First-principles data

With ωB97X-D3(BJ), we obtain for an intermediate of the gas-phase ligand exchange MoO2I2 + BCl3 → MoO2ClI + BCl2I (singlet, with both the old and the new bonds) a B-I distance (bond that the reaction forms) of 2.38 Å and a B-I Mayer bond order (bond that the reaction forms) of 0.67.

Calculations on the reactant complex of the gas-phase ligand exchange HfHI3 + BH3 → HfH2I2 + BH2I (singlet) with ωB97X-D3(BJ) yield a B-I distance (bond that the reaction forms) of 4.02 Å and a B-I Mayer bond order (bond that the reaction forms) of 0.00.